{"formula": "CdCu2GeSeTe3", "sg": "Cm", "case": "(001) in-plane biaxial strain of +1.5%", "xc": "DFT (r2SCAN)", "min. optical phonon freq. at Γ (imag. as negative) [cm^-1]": 44.94}
{"formula": "IrWO4", "sg": "I41md", "xc": "DFT (PBEsol)", "spin polarization ratio near the Fermi energy [%]": 31.19, "VRH shear modulus G [GPa]": 80.51, "aggregate Young's modulus Y (VRH) [GPa]": 220.1, "single-crystal elastic constant C11 [GPa]": 492.5, "single-crystal elastic constant C12 [GPa]": 41.73, "single-crystal elastic constant C13 [GPa]": 255.2}